Simulation summary

Crystal & Case & Functional & Remark & Result \\
\hline
(2×1)-reconstructed Si(100) carrying one H on every dimer atom & etch step (*Si)2(*SiH)SiH + HCl(g) → (*Si)2(*SiH)SiCl + H2(g) (HCl replacing H), 1.18 nm² surface cell & transition-state theory on ωB97M-V//r2SCAN+rVV10 with a CCSD(T) cluster correction & r2SCAN+rVV10 missed its lab check on barriers & log10 of the rate per vacant site in s⁻¹ for barrier crossing from the gas phase, 1 Torr and 25 °C -18.6; log10 of the rate per vacant site in s⁻¹ for barrier crossing from the gas phase, 1 Torr and 250 °C -9.1; log10 of the rate per vacant site in s⁻¹ for barrier crossing from the gas phase, 1 Torr and 600 °C -4.0; log10 of the first-order rate constant in s⁻¹ for reaction of the adsorbed reactant at 25 °C -12.2; log10 of the first-order rate constant in s⁻¹ for reaction of the adsorbed reactant at 250 °C -1.7 \\
OH-terminated amorphous SiO2 (4.1 OH nm⁻²) & etch step (*O)SiF3 + CH2F2(g) → *OCH2F + SiF4(g) (CH2F2 breaking the last Si-O back bond; once the site has reacted with 2 HF), scission of the 1.60 Å bond at the Si with starting bonds Si-F 1.56, 1.57, 1.57 Å and Si-O 1.60 Å, in-plane cell area 1.45 nm² & transition-state theory on RPBE//r2SCAN+rVV10 & r2SCAN+rVV10 missed its lab check on barriers; one patch of a glass that a learned potential made; one site of one small amorphous model; the surface is metastable, as it has a lower form & base-10 logarithm of the reaction rate in s⁻¹ per unoccupied site, starting from the gaseous reactant at 1 Torr and 25 °C -40.3; base-10 logarithm of the reaction rate in s⁻¹ per unoccupied site, starting from the gaseous reactant at 1 Torr and 250 °C -22.5; base-10 logarithm of the reaction rate in s⁻¹ per unoccupied site, starting from the gaseous reactant at 1 Torr and 600 °C -12.8 \\
a-Si3N4 with 4.3 NH2/nm² and 4.3 NH/nm² & etch step (*N)2SiF2 + H2O(g) → (*N)SiF2(OH) + *NH (H2O breaking the Si-N back bond; once the site has reacted with 1 HF), 1.16 nm² slab cell, reaction at the Si with starting bonds of 1.59 and 1.61 Å to F and 1.73 and 1.75 Å to N, of which the 1.73 Å one is cleaved & transition-state theory on RPBE//r2SCAN+rVV10 & r2SCAN+rVV10 missed its lab check on barriers; its edge-sharing tetrahedra may be unusually reactive; one patch of a glass that a learned potential made; one site of one small amorphous model; the surface is metastable, as it has a lower form & base-10 logarithm of the reaction rate in s⁻¹ per unoccupied site, starting from the gaseous reactant at 1 Torr and 25 °C -25.9; base-10 logarithm of the reaction rate in s⁻¹ per unoccupied site, starting from the gaseous reactant at 1 Torr and 250 °C -14.1; base-10 logarithm of the reaction rate in s⁻¹ per unoccupied site, starting from the gaseous reactant at 1 Torr and 600 °C -7.6 \\
Si0.5Ge0.5(100)(2×1) with one H per dimer atom & etch step (*Ge)2(*SiH)GeH + HCl(g) → (*Ge)2(*SiH)GeCl + H2(g) (HCl replacing H), 1.22 nm² surface cell & transition-state theory on r2SCAN+rVV10 & this method missed its lab check on barriers; one random arrangement of the alloy & log10 of the rate per vacant site in s⁻¹ for barrier crossing from the gas phase, 1 Torr and 25 °C -12.9; log10 of the rate per vacant site in s⁻¹ for barrier crossing from the gas phase, 1 Torr and 250 °C -5.8; log10 of the rate per vacant site in s⁻¹ for barrier crossing from the gas phase, 1 Torr and 600 °C -1.9; log10 of the first-order rate constant in s⁻¹ for reaction of the adsorbed reactant at 25 °C -6.6; log10 of the first-order rate constant in s⁻¹ for reaction of the adsorbed reactant at 250 °C 1.6 \\
stepped H-terminated 4H-SiC(000-1) surface with bilayer-high steps & reaction SiH2(g) + H* → SiH3* (insertion in a surface bond) at a surface Si atom at a step's edge, 2.62 nm² surface cell & transition-state theory on ωB97M-V//r2SCAN+rVV10 with a CCSD(T) cluster correction & not checked against measurements; a structure isn't fully relaxed & log₁₀ of the rate of crossing the barrier from the gas, per free site, in s⁻¹, at p = 1 Torr and T = 1100 °C 4.6; log₁₀ of the rate of crossing the barrier from the gas, per free site, in s⁻¹, at p = 1 Torr and T = 1350 °C 4.4; log₁₀ of the rate of crossing the barrier from the gas, per free site, in s⁻¹, at p = 1 Torr and T = 1600 °C 4.2 \\
fluorinated (-111) surface of monoclinic HfO2 with 18.3 F atoms per nm² & ligand transfer F* + BCl3 → Cl* + BFCl2, which hands Cl to a top Hf atom (originally bonded to 5 F and 3 O; already with 2 Cl in place of as many F; already 2.8 Å from its original site), 1.31 nm² surface cell & transition-state theory on HSE06-D3(BJ)//r2SCAN+rVV10 & r2SCAN+rVV10 missed its lab check on barriers; a higher saddle may lie on the way; other bonds change too; the products lie above the transition state; the saddle covers only a later part of the step; the starting surface has a lower form; the surface is metastable, as it has a lower form & log10 of the rate per vacant site in s⁻¹ for barrier crossing from the gas phase, 1 Torr and 350 °C 4.3; log10 of the first-order rate constant in s⁻¹ for reaction of the adsorbed reactant at 150 °C 10.7; log10 of the first-order rate constant in s⁻¹ for reaction of the adsorbed reactant at 250 °C 11.2; log10 of the first-order rate constant in s⁻¹ for reaction of the adsorbed reactant at 350 °C 11.5 \\
otherwise H-terminated Ge(110) & reaction SiH2I2(g) → SiH2I* + I* (dissociative adsorption) at two bonded surface atoms (bare Ge and bare Ge), 1.36 nm² surface cell & transition-state theory on rev-vdW-DF2//r2SCAN+rVV10 & r2SCAN+rVV10 missed its lab check on barriers & log₁₀ of the rate of crossing the barrier from the gas, per free site, in s⁻¹, at p = 1 Torr and T = 300 °C 1.5; log₁₀ of the rate of crossing the barrier from the gas, per free site, in s⁻¹, at p = 1 Torr and T = 400 °C 1.3; log₁₀ of the rate of crossing the barrier from the gas, per free site, in s⁻¹, at p = 1 Torr and T = 500 °C 1.2; log₁₀ of the first-order rate constant for reaction from the adsorbed state, in s⁻¹, at 300 °C 10.0; log₁₀ of the first-order rate constant for reaction from the adsorbed state, in s⁻¹, at 400 °C 10.3; log₁₀ of the first-order rate constant for reaction from the adsorbed state, in s⁻¹, at 500 °C 10.5 \\